LAK on r2SCAN geometries predicts that an O atom (bonded to 2 Ga and 1 Zn; 2.89 Å from the defect) at an O vacancy holding one H (charge +1; as H on metal; the missing O was bonded to 1 In, 2 Ga and 1 Zn; nearest metals Ga at 1.9 Å, Ga at 2.2 Å, In at 2.3 Å, Zn at 2.5 Å and Ga at 3.0 Å) in low-density amorphous InGaZnO4 (4.75 g/cm³) (remark: such values missed their lab check; a learned potential made the glass) has a quadrupole coupling C_Q of ¹⁷O of 4.63 MHz.